Task: estimate the r2SCAN result for KBiO2 in R-3m.
Answer: directionally averaged hole effective mass (harmonic mean) 2.321 m₀

Q: What does PW91 give for monoclinic ordered Sn0.125Si0.375Ge0.5 in #9 (remark: doubtful: it includes the strain energy of another functional's geometry)?
A: The energy difference ΔE with respect to the Cm arrangement having 42% dissimilar-atom pairs is -4.879 meV atom⁻¹.

Q: What does r2SCAN give for CsCl-type RuHf?
A: The electronic density of states near the Fermi level (within about 0.2 eV) is 0.180 states/eV per atom, the Fermi velocity averaged over the Fermi surface is 7.883 10⁵ m/s, the Hill shear modulus is 110.4 GPa, the VRH-averaged elastic modulus E is 282.3 GPa, the elastic modulus C11 is 417.7 GPa and the elastic modulus C12 is 110.4 GPa.

Task: estimate the PBE result for trigonal Al2 Si2 Sr1 in #164 (uniaxial strain ε = +2% along [0001]).
Answer: electronic density of states near the Fermi level (within about 0.2 eV) 0.120 states/eV per atom, strain energy 2.447 meV atom⁻¹ and uniaxial tensile stress (negative in compression) 1.809 GPa

Q: What does MACE-MPA-0 (machine-learned potential) give for tetragonal Nb1 O4 Ti1 in #119 (-1.2% (001) biaxial strain)?
A: The strain energy is 3.305 meV atom⁻¹ and the ⟨σ∥⟩ (tension positive) is -3.569 GPa.

Q: What does MACE-MPA-0+D3(BJ) (machine-learned potential) give for monoclinic Cl6 Pb1 Si1 in #5 (uniaxial strain ε = -2.4% along [100])?
A: The volume is 29 Å³ per atom.

Task: estimate the PBE+D3 result for Cu2AsBr in R3m.
Answer: minimum optical phonon frequency ω_min at the Γ point (imaginary modes negative) 45.20 cm⁻¹

Task: estimate the r2SCAN result for tetragonal Ca2 O8 Te1 W1 in #82.
Answer: calculated Eg (direct) 3.677 eV